Simulation summary

amorphous Ga-Zn-O with Ga:Zn = 1:2, Zn atom (bonded to 4 O; 3.65 Å from the defect) at interstitial H (charge -1; as H on metal; nearest metals Zn at 1.7 Å, Zn at 1.8 Å, Zn at 1.9 Å, Zn at 2.6 Å and Zn at 3.3 Å) by r²SCAN (remark: such values missed their lab check; a learned potential made the glass; usually not the lowest form at this charge) -> ⁶⁷Zn quadrupolar coupling constant C_Q 23.6 MHz, EFG asymmetry parameter η 0.38
amorphous Ga-Zn-O with Ga:Zn = 1:5, Zn atom (bonded to 4 O at 1.94 to 2.04 Å), defect-free quenched configuration #4 by r²SCAN (remark: such values missed their lab check; a learned potential made the glass) -> ⁶⁷Zn quadrupolar coupling constant C_Q 23.9 MHz, EFG asymmetry parameter η 0.67
amorphous Ga-Zn oxide (Ga:Zn = 2:1), Zn atom (bonded to 4 O; 3.72 Å from the defect) at interstitial H (charge -1; as a hydroxyl; nearest metals Ga at 2.4 Å, Ga at 2.4 Å, Ga at 2.6 Å, Ga at 2.9 Å and Ga at 3.0 Å) by HSE06 on r2SCAN geometries (remark: such values missed their lab check; a learned potential made the glass; metals trap two of the electrons; includes a lasting rearrangement of the glass) -> ⁶⁷Zn quadrupolar coupling constant C_Q 33.9 MHz
amorphous In-Zn oxide (In:Zn = 1:3), Zn atom (bonded to 4 O at 1.96 to 2.04 Å), defect-free, quenched sample 7 by r²SCAN (remark: such values missed their lab check; a learned potential made the glass) -> ⁶⁷Zn quadrupolar coupling constant C_Q 14.6 MHz, EFG asymmetry parameter η 0.25